Task: estimate the HSE06, intrinsic part, bands filled at 300 K result for TaHfCAs (space group P6₃mc).
Answer: σSH (HSE06) -1094 ħ/e S/cm and HSE06 intrinsic SHC for a spin current polarized along its flow direction 195 ħ/e S/cm

Task: estimate the phonons at Γ and the response to a field (r2SCAN+rVV10) result for Au₂SbAsTe₂ (space group Cc) (temperature: 600, bands: hse06, carriers: electrons, doping: 19).
Answer: static dielectric constant used in AMSET 36.1 and effective polar optical phonon energy ħω_po 14 meV